DFT results

Compound	Space group	Theory	Remark	Total energy per atom referenced to the zinc-blende (B3) structure [meV/atom]
rhombohedral gallium phosphide (GaP)	R-3m	PET-OMAD-S (machine-learned potential)	-	121.2
rock-salt CdS	-	revPBE+D3(BJ)	doubtful: it includes the strain energy of another functional's geometry	-8.21
ZnSe	P63/mmc	PBE+D3(BJ)	-	249.2